First-principles data

Compound  Case  Theory  Remark  Bulk stress σ_xx at the same strain (x along the 5.26 Å in-plane cell edge, tension positive) [GPa]  in-plane stress perpendicular to the 5.26 Å cell edge in the bulk crystal at the same strain (tensile positive) [GPa]  Absolute value of the bulk shear stress τ_xy at the film's strain (x along the 5.26 Å lattice vector, z along the film normal) [GPa]  Surface stress along the 5.26 Å cell edge (tensile positive) [N/m]  in-plane surface stress normal to the 5.26 Å lattice vector (positive = tensile) [N/m]  Magnitude of the surface stress f_xy (x along the 5.26 Å cell edge) [N/m]
free-standing (-101) slab of monoclinic (P21/c) HfO2 with 8 cation layers  at +1.5% biaxial strain, bare  r2SCAN+rVV10  not checked against measurements  6.15  5.71  0.01  -4.44  1.61  0.02